First-principles data

| Crystal | Space group | Functional | Result |
|---|---|---|---|
| BaAlGaB2O7 | R3, no. 146 | r2SCAN | density 3.331 g/cm³; mean distance to the nearest neighbour 1.566 Å; lattice constant a 5.041 Å; lattice constant c 24.98 Å; mean distance from Ga to its 4 nearest neighbours 1.836 Å; mean distance from Al to its 4 nearest neighbours 1.740 Å |
| Ag8SbAs2 | C2/m, no. 12 | r2SCAN | density 8.699 g/cm³; mean distance to the nearest neighbour 2.671 Å; lattice constant a 8.156 Å; lattice constant b 11.46 Å; lattice constant c 4.659 Å; β of the conventional cell 96.11 ° |
| tantalum vanadium tin selenide TaVSn2Se8 | P-1, no. 2 | r²SCAN+D3(BJ) | density 6.236 g/cm³; mean distance to the nearest neighbour 2.590 Å; lattice constant a 7.109 Å; lattice constant b 7.143 Å; lattice constant c 7.335 Å; mean distance from Ta to its 6 nearest neighbours 2.592 Å |
| Mg4Zn2Cd2TeSSe6 | Cm, no. 8 | r2SCAN | density 4.294 g/cm³; mean distance to the nearest neighbour 2.524 Å; lattice constant a 15.51 Å; lattice constant b 4.200 Å; lattice constant c 14.59 Å; β of the conventional cell 117.9 ° |